Simulation summary

## the reaction Si2Cl6* → SiCl2SiCl3* + Cl* on Si-terminated TaSi2(10-12) precovered with 5.2 I per nm², 1.53 nm² cell
optB88-vdW//rev-vdW-DF2 results
remark: the same calculation in rev-vdW-DF2 missed its lab check on clean surfaces' barriers; the saddle has no imaginary mode on a rigid slab; it binds differently on the clean surface
ΔE_a,app (covered − clean), with gas-phase reference states: 0.95 eV

## reactant complex of the gas-phase protolysis Cu(hfac)(vtms) + N2H4 → Cu(NH2NH)(vtms) + Hhfac, singlet; Hhfac: hexafluoroacetylacetone (enol), hfac: hexafluoroacetylacetonate, vtms: vinyltrimethylsilane, SiC5H12
r2SCAN-D4//ωB97X-D3(BJ) results
remark: not checked against measurements
ΔH(298 K) relative to separated reactants: -57.9 kJ mol⁻¹

## gaseous TiMeCl, name: chloro(methyl)titanium
G0W0@ωB97X-D3(BJ)//ωB97X-D3(BJ) results
remark: not checked against measurements
binding energy of occupied level 1, counted from the highest, with levels of like energy grouped: 7.7 eV
binding energy of occupied level 2, counted from the highest, with levels of like energy grouped: 8.6 eV
binding energy of occupied level 3, counted from the highest, with levels of like energy grouped: 9.7 eV
binding energy of occupied level 4, counted from the highest, with levels of like energy grouped: 9.7 eV
binding energy of occupied level 5, counted from the highest, with levels of like energy grouped: 11.4 eV
binding energy of occupied level 6, counted from the highest, with levels of like energy grouped: 11.4 eV

## alpha-TeO2 (P41212), Au on Te's site
DFT (r2SCAN) results
Q_Bader(Au), q = +1: 1.23 e
Q_Bader(Au), q = -1: 1.18 e
Q_Bader(Au), q = -2: 0.90 e
Q_Bader(Au), q = -3: 0.47 e
Q_Bader(Au), q = -5: 0.37 e

## Zn substituting for one Si atom at a depth of 3.3 Å in Ni/Si-terminated NiSi(010), lattice parameters b < a < c
RPBE on rescaled rev-vdW-DF2 geometries results
remark: the same calculation in rev-vdW-DF2 missed its lab check on pure metals
Zn_Si defect formation energy with chemical potentials from solid Zn and solid Si: 0.61 eV
ΔE_seg (this site minus the equivalent site at 5.0 Å depth): -0.07 eV

## cluster of 5 iron atoms on the otherwise adsorbate-free (110) face of rutile TiO2, unreacted with the surface
DFT-PBEsol results
remark: the same calculation in r2SCAN+rVV10 missed its lab check; depends on the slab's thickness
relative energy of the upright or heaped isomer with respect to the flat-lying isomer: -0.54 eV

## HfS2 (P-3m1) with Cl on 2.08% of the S sites (6.2×10²⁰ cm⁻³), bulk layered crystal, periodic array of neutral dopants, at the undoped r2SCAN+rVV10 lattice, no spin-orbit coupling
HSE06 on r2SCAN+rVV10 geometries results
remark: this method missed its lab check
rigid-band optical mass m*_opt along c of the undoped crystal at matched electron density: 3.99 m₀
in-plane (⊥ c) electron optical mass for the rigid-band host at equal carrier concentration: 0.468 m₀

## bare monoclinic HfO2(-111), C atom (bonded to O and 2 C, and to O of the surface) of intact adsorbed acetone, coverage 0.76 per nm²
r2SCAN+rVV10 results
remark: a bond of the surface opens
carbon–oxygen bond length: 1.37 angstrom
bond length d(C-C): 1.52 angstrom
C–O bond length to the surface: 1.47 angstrom
perpendicular height above the outermost heavy atom of the adsorbate-free substrate: 1.1 angstrom

## amorphous SiO2 with 4.1 OH/nm², band of the C-H stretch of CH3 bonded to C (one mode per cell) at the reacting site before the step (O)2Hf(NEtMe)2* + H2O → (O)2Hf(NEtMe)(OH)* + HNEtMe (earlier: Hf(NEtMe)4 binds at O-H and loses NEtMe as HNEtMe, then the grafted group loses NEtMe as HNEtMe to another O-H), cell area 1.5 nm²
DFT-PBEsol results
remark: not checked against measurements; one small patch, and a learned potential made the glass; rough, from few k-points
infrared intensity per cell, sum of the two in-plane polarizations: 4.9 km/mol

## MoSi2(112) surface reaction MoO2Br2* → MoO2Br* + Br* (tetragonal structure, Si-terminated slab, 16.9 at./nm² of preadsorbed Si), surface cell area 1.24 nm²
harmonic transition-state theory on rev-vdW-DF2 results
remark: this method missed its lab check on clean surfaces' barriers; the surface itself rearranges; the layer rearranges into a lower form than its reference; the layer has a lower arrangement that the search missed; counts from the reactant's rearranged layer; the top may be too high, as its layer is in a higher form than the reactant's; may be too fast, as any rise to the separated fragments isn't counted
log10(k_1/s⁻¹), forward step, T = 200 °C: 11.3
log10(k_1/s⁻¹), forward step, T = 300 °C: 11.5
log10(k_1/s⁻¹), forward step, T = 400 °C: 11.7

## dimerized Si(100) (2×1) with a monolayer of Cl, one on each dimer atom, Al atom (in CH4Al; bonded to H and C, and to 2 Cl of the surface) of reacted AlHMe2 (split into CH4AlCl (with Cl from the slab, on Cl) and CH3 (on Si)), at a coverage of 0.85/nm²
PBEsol ΔSCF on r2SCAN+rVV10 geometries results
remark: not checked against measurements; other products may be lower
core-level Al 2p3/2 binding-energy shift (relative to Al bonded to H and 2 C in gaseous AlHMe2): -1.08 eV

## amorphous In-Zn oxide (In:Zn = 1:5), O atom (bonded to 4 Zn; 3.26 Å from the defect) at an O vacancy (charge 0; the missing O was bonded to 2 In and 2 Zn; nearest metals In at 1.2 Å, Zn at 2.0 Å, In at 2.5 Å, Zn at 2.7 Å and Zn at 3.6 Å)
DFT (r2SCAN) results
remark: such values missed their lab check; a learned potential made the glass
NQCC C_Q for ¹⁷O: 1.74 MHz
quadrupolar asymmetry: 0.43

## Ge(111), with one H on each top Ge atom, etch step (*Ge)SiHF2 → *GeH + SiF2(g) (SiF2 leaving), 1.25 nm² cell
RPBE//r2SCAN+rVV10 results
remark: r2SCAN+rVV10 missed its lab check on barriers
reaction barrier: 2.27 eV

## isolated Al adatom on Al(111) with 0.25 ML of Mg substituted into the surface layer
transition-state theory on PBEsol with r2SCAN+rVV10's prefactor results
remark: not checked against measurements; the added element's arrangement is assumed; the prefactor is assumed, and may be tenfold off
per-path rate constant for adatom exchange with a surface atom at 25 °C: 3.3 s⁻¹
per-path rate constant for adatom exchange with a surface atom at 100 °C: 1100 s⁻¹
per-path rate constant for adatom exchange with a surface atom at 250 °C: 770000 s⁻¹
per-path rate constant for adatom exchange with a surface atom at 400 °C: 3e+07 s⁻¹

## wurtzite AlN (P63mc), Sb on N's site, charge -1, spin 1/2, about Cs symmetry, nucleus: Al with 3 N at 1.92 to 1.93 Å, 1 Sb at 2.41 Å and 2 Al at 2.61 to 2.63 Å, with the most spin
r2SCAN on HSE06 geometries results
remark: the isotropic part lacks core polarization
²⁷Al isotropic hyperfine coupling constant: 318 MHz
²⁷Al anisotropic hyperfine constant b (A∥ = a + 2b): 29.4 MHz

## Mg3CdTe4 (P-43m), C on Mg's site, an ordered alloy
hybrid DFT (HSE06) results
remark: a charge may not be stable
minimum stable charge q_min: -3 e